DFT results

- Hf4Al2CN (P-3m1), neutral Hf vacancy (next to 3 C), 32-atom cell: GGA-PBEsol mean radial shift ⟨Δr⟩ of the defect's first neighbours (negative if inward) 0.093 Å, largest displacement of a host atom 0.105 Å